DFT results

compound, symmetry, functional, remark, mixing energy relative to CdHgO2 and CdZnO2 in the R-3m structure [meV/atom]
Cd3Zn2HgO6, C2/m, TM, doubtful: it includes the strain energy of another functional's geometry, 27.97
Cd3ZnHg2O6, C2/m, r²SCAN, doubtful: the cell and its end members may not have kept one structure, 57.33